{"formula": "ordered In0.4Ga0.6P0.2Sb0.8", "sg": "R3m", "xc": "GGA-PBEsol", "lowest zone-centre optic mode frequency (negative when imaginary) [cm^-1]": 26.39}
{"formula": "ordered Mg0.25Cd0.75Se0.25Te0.75", "sg": "P3m1", "xc": "SevenNet-0 (machine-learned potential)", "lowest zone-centre optic mode frequency (negative when imaginary) [cm^-1]": 23.84}
{"formula": "MgLaNi2As2", "sg": "P-3m1", "xc": "GGA-PBEsol", "lowest zone-centre optic mode frequency (negative when imaginary) [cm^-1]": 102.0}
{"formula": "NiTiSi2", "sg": "P4/nmm", "xc": "GGA-PBEsol", "lowest zone-centre optic mode frequency (negative when imaginary) [cm^-1]": 155.3}
{"formula": "TaS2H", "sg": "R3m", "xc": "LDA", "lowest zone-centre optic mode frequency (negative when imaginary) [cm^-1]": 265.3}
{"formula": "InVSe2", "sg": "P-6m2", "xc": "PET-OMAD-S (machine-learned potential)", "lowest zone-centre optic mode frequency (negative when imaginary) [cm^-1]": 11.74}
{"formula": "Mo3Ti4", "sg": "Cm", "xc": "GGA-PBEsol", "lowest zone-centre optic mode frequency (negative when imaginary) [cm^-1]": 117.8}
{"formula": "Au6PdBa2Si", "sg": "R-3m", "xc": "GGA-PBEsol", "lowest zone-centre optic mode frequency (negative when imaginary) [cm^-1]": 29.20}
{"formula": "Nb2WMo6", "sg": "C2/m", "xc": "GGA-PBEsol", "lowest zone-centre optic mode frequency (negative when imaginary) [cm^-1]": 151.1}
{"formula": "Y8C4Bi", "sg": "C2/m", "xc": "GGA-PBEsol", "lowest zone-centre optic mode frequency (negative when imaginary) [cm^-1]": 45.87}
{"formula": "ordered InP0.25As0.5Sb0.25", "sg": "I-42m", "xc": "GGA-PBEsol", "lowest zone-centre optic mode frequency (negative when imaginary) [cm^-1]": 46.65}
{"formula": "AlCuAg", "sg": "P2_1/m", "xc": "EAM (force field)", "lowest zone-centre optic mode frequency (negative when imaginary) [cm^-1]": 85.34}
{"formula": "BiTeS", "sg": "C2/m", "xc": "GGA-PBEsol", "remark": "doubtful: the k-mesh, or the interpolation on it, may be too coarse", "lowest zone-centre optic mode frequency (negative when imaginary) [cm^-1]": 26.18}
{"formula": "AlCaAsO", "sg": "P6_3mc", "xc": "SevenNet-l3i5 (machine-learned potential)", "lowest zone-centre optic mode frequency (negative when imaginary) [cm^-1]": 57.25}
{"formula": "ZnZr2N", "sg": "Cmcm", "xc": "GGA-PBEsol", "lowest zone-centre optic mode frequency (negative when imaginary) [cm^-1]": 103.9}
{"formula": "MnCr2TaO8", "sg": "Cmmm", "xc": "PET-OMat-S (machine-learned potential)", "remark": "not the ground state", "lowest zone-centre optic mode frequency (negative when imaginary) [cm^-1]": 92.70}
{"formula": "Co2Cu2Al", "sg": "I4/mmm", "xc": "GGA-PBEsol", "lowest zone-centre optic mode frequency (negative when imaginary) [cm^-1]": 170.9}
{"formula": "ordered Sc0.4In0.6N", "sg": "R3m", "xc": "PET-OMAD-S (machine-learned potential)", "lowest zone-centre optic mode frequency (negative when imaginary) [cm^-1]": 48.62}
{"formula": "Ag3Ti4", "sg": "I4/mmm", "xc": "PET-OMat-S (machine-learned potential)", "lowest zone-centre optic mode frequency (negative when imaginary) [cm^-1]": 63.09}
{"formula": "Zn2Ba2O2SeTe", "sg": "P3m1", "xc": "GGA-PBEsol", "lowest zone-centre optic mode frequency (negative when imaginary) [cm^-1]": 41.93}
{"formula": "MgLaAu4Zn2", "sg": "R-3m", "xc": "GGA-PBEsol", "lowest zone-centre optic mode frequency (negative when imaginary) [cm^-1]": 49.27}
{"formula": "Rh3NiB2", "sg": "C2/m", "xc": "GGA-PBEsol", "lowest zone-centre optic mode frequency (negative when imaginary) [cm^-1]": 58.89}
{"formula": "AgBrCl", "sg": "P2_1/m", "xc": "rVV10", "lowest zone-centre optic mode frequency (negative when imaginary) [cm^-1]": 29.81}
{"formula": "LaCuIn3", "sg": "I4mm", "xc": "PET-OMAD-S (machine-learned potential)", "lowest zone-centre optic mode frequency (negative when imaginary) [cm^-1]": 45.41}
{"formula": "calcium metavanadate", "sg": "C2/c", "xc": "PET-OMAD-S+D3(BJ) (machine-learned potential)", "lowest zone-centre optic mode frequency (negative when imaginary) [cm^-1]": 39.68}
{"formula": "ordered Hf0.5Ti0.5VO4", "sg": "Cmmm", "xc": "GGA-PBEsol", "lowest zone-centre optic mode frequency (negative when imaginary) [cm^-1]": 73.08}
{"formula": "zinc diphosphide", "sg": "Pna2_1", "xc": "MACE-MPA-0 (machine-learned potential)", "lowest zone-centre optic mode frequency (negative when imaginary) [cm^-1]": 76.17}
{"formula": "NbAgSe3", "sg": "Cmcm", "xc": "PET-OMAD-S (machine-learned potential)", "lowest zone-centre optic mode frequency (negative when imaginary) [cm^-1]": 18.14}
{"formula": "Au2SbTe", "sg": "R-3m", "xc": "MACE-MPA-0 (machine-learned potential)", "lowest zone-centre optic mode frequency (negative when imaginary) [cm^-1]": 31.10}
{"formula": "IrMgP", "sg": "Pnma", "xc": "PET-OMat-S (machine-learned potential)", "lowest zone-centre optic mode frequency (negative when imaginary) [cm^-1]": 57.00}
{"formula": "Mo2V", "sg": "P2_1/m", "xc": "GGA-PBEsol", "lowest zone-centre optic mode frequency (negative when imaginary) [cm^-1]": 144.2}
{"formula": "PtRh2Ru", "sg": "I-4m2", "xc": "PET-OMAD-S (machine-learned potential)", "lowest zone-centre optic mode frequency (negative when imaginary) [cm^-1]": 162.8}